At the HSE06 level, the (100) surface plane of InAg5Sr [I-4m2] (film thickness 7.2 Å) shows an E_vac − E_F of 3.9 eV.

At the HSEsol+SOC level, the (001) surface plane of BiPtS [P213] (film thickness 6.3 Å) shows an E_vac − E_VBM of 4.9 eV.

At the MACE-MPA-0 (machine-learned potential) level, MnInF3 [C2/m] (remark: not the ground state) shows a mean atomic volume of 20 Å3/atom.

At the r2SCAN level, a substitutional Ga impurity at the Si site (GaSi) (9-fold site) in hexagonal RuScSi (1 out of 9) shows a substitution energy of 0.5 eV.

At the r2SCAN level, a neutral native As interstitial (As_i) in Sc3AsS2 [Immm] (30 atoms per supercell) shows a largest displacement of a host atom of 1.004 Å.

At the r²SCAN+rVV10 level, the (001) surface plane of Mo2Nb2Zr [Cmcm] (film thickness 4.7 Å) shows a mean density of states in a window of roughly ±0.2 eV centred on E_F of 1.129 states/eV per atom.

Experimentally, undoped CdO (Fm-3m) has an optical gap of 2.5 eV (direct). According to HSE03, a neutral Cd vacancy defect (VCd) (site 1 of 2) in cadmium oxide [P63mc] (32 atoms per supercell) has a calculated widest DOS gap near the Fermi level E_F of 0.385 eV, a calculated HOMO-LUMO gap of 0.054 eV and a maximum local spin moment of 0.526 μB.

At the HSE06 level, lithium phosphate [I-42m] shows a CBM effective mass of 0.60 m₀.

At the r2SCAN level, a slab model of the (100) surface of Pd2ThGe2 (thickness ≈ 8 Å) shows a calculated electronic band gap of 0.0 eV.

At the HSE06 level, the (11-20) surface plane of Cd5SSe3Te [R3m] (film thickness 4.3 Å) shows an electron affinity χ of 3.4 eV.

At the MACE-MPA-0 (machine-learned potential) level, a neutral Al-on-vanadium antisite defect (Al_V) (site 2 of 2) in AlInV4C2 [P-6m2] (32-atom simulation cell, with respect to the elemental phases) shows an E_f of 1.6 eV.

According to r2SCAN, the (100) surface plane of ordered Mg0.4Zn0.6S [Imm2] (film thickness 5.8 Å) has an E_vac − E_VBM of 6.3 eV.

At the r²SCAN+rVV10 level, a substitutional As impurity at the Co site (AsCo) in fluorite-type cobalt disilicide (1 out of 8) shows a mean density of states in a window of roughly ±0.4 eV centred on E_F of 0.207 states/eV per atom.

At the r2SCAN level, the (100) surface of TaWMo4 [Cmmm] (8.9 Å film) shows a mean density of states in a window of roughly ±0.2 eV centred on E_F of 0.700 states/eV per atom.

At the r²SCAN+SOC level, the (101) surface plane of Ga3Nb5 [I4/mcm] (film thickness 11.3 Å) (remark: doubtful: it includes the strain energy of another functional's geometry) shows a surface formation energy of 2.3 J/m^2.

At the r2SCAN level, a substitutional Ag impurity at the Au site (AgAu) (4-fold site) in GaAu2BaSi [Cmme] (1 out of 12) shows a length of lattice vector a of 6.454 Å, a b of 6.469 Å, a cell parameter along the c axis of 10.52 Å, a mean dopant–neighbour distance over the 4 closest atoms of 2.712 Å and a change in cell volume per atom of 0.122 %.

According to r2SCAN, Bi2Ca4AsPO12 [Cm] has a CBM effective mass of 0.89 m₀.

At the r2SCAN level, the (110) surface plane of AlNiGe [F-43m] (film thickness 7.9 Å) shows a surface formation energy of 1.6 J/m^2.

According to PBEsol, the (100) surface plane of GaCuSrSi2 [I-4m2] (film thickness 8.5 Å) has a surface formation energy of 0.9 J/m^2.

At the HSE06+D3 level, a 2D sheet of TeSe2 [C2] (2-layer) shows a calculated electronic band gap of 2.2 eV.

At the HSE06 level, the (10-10) surface of MgSc2N [P63/mmc] (5.5 Å film) shows an E_vac − E_F of 3.1 eV.

At the GW (G0W0@r²SCAN) level, Sn2Ca6NF [I4/mmm] shows a calculated widest DOS gap near the Fermi level E_F of 0.940 eV and a calculated HOMO-LUMO gap of 0.940 eV.

According to HSE12s, the (11-20) surface plane of PdIrBaO6 [P312] (film thickness 7.8 Å) (remark: doubtful: this k-mesh is coarse for a metal) has an E_vac − E_VBM of 6.6 eV.

At the rMS-RPBEl level, ZrMg6O8 [Fm-3m] shows a calculated widest DOS gap near the Fermi level E_F of 4.959 eV and a calculated HOMO-LUMO gap of 4.959 eV.